Calculated properties

Within r²SCAN, Sc4HfN5 (I4/mmm) is found to have a K0 of 227 GPa.
Within r²SCAN, Ga1 In1 N2 (Pmc2_1) is found to have a K0 of 165 GPa.